Simulation summary

Interstitial H next to interstitial N in monoclinic HfO2 in P21/c (net spin 1 μB at charge -1 and 0 μB at charge -2, in a metastable form at charge -2) was studied in DD-r2SCAN (remark: one charge is never the lowest (negative U); the same atoms are lower as another defect; the host also self-traps holes; such values missed their lab check), where its vertical emission energy for recombination of a valence band hole with the defect in charge state -2 equals 1.72 eV and its vertical photoionisation energy for hole release from charge state -1 equals 5.11 eV.